Calculated properties

formula	space group	case	theory	remark	result
4H-SiC	P63mc	B on C's site next to interstitial O, 4H polytype, charge 0, spin 1/2, on the hexagonal site of C, about Cs symmetry, nucleus: Si with 1 O at 1.63 Å and 3 C at 1.85 Å, 2.68 Å from the atom with the most spin	r²SCAN on HSE06 geometries	this charge is never the stable one	spin-up minus spin-down electron count in the atom's Voronoi cell 0.018 electrons
silicon (Si)	-	Mg on a lattice site, charge 0, spin 1, about C3v symmetry, nucleus: Si with 4 Si at 2.35 to 2.36 Å, 3.69 Å from the atom with the most spin, mean of 6 alike	r²SCAN on HSE06 geometries	-	spin-up minus spin-down electron count in the atom's Voronoi cell 0.033 electrons
beta-silicon nitride	No. 176	pair made of a N vacancy defect and O substituting for N, charge +1, spin 1/2, on the N site with 3 Si at a mean 1.73 Å and the N site with 3 Si at a mean 1.74 Å, about Cs symmetry, nucleus: Si with 3 N at 1.71 Å, 2.51 Å from the atom with the most spin	PBEsol on HSE06 geometries	this charge is never the stable one	spin-up minus spin-down electron count in the atom's Voronoi cell 0.204 electrons
monoclinic hafnium oxide	No. 14	pair made of N substituting for O and C substituting for O, charge 0, spin 1/2, on the O site with 4 Hf at a mean 2.20 Å and the O site with 3 Hf at a mean 2.08 Å, about C1 symmetry, nucleus: Hf with 6 O at 2.07 to 2.19 Å and 1 N at 2.35 Å, 2.99 Å from the atom with the most spin	hybrid DFT (HSE06)	this charge is never the stable one	spin-up minus spin-down electron count in the atom's Voronoi cell 0.027 electrons; s-projected spin magnetization within the atom's PAW sphere 0.001 electrons; atomic p spin population ρ_p (PAW sphere) 0.002 electrons; integrated d spin density inside the atomic PAW sphere 0.019 electrons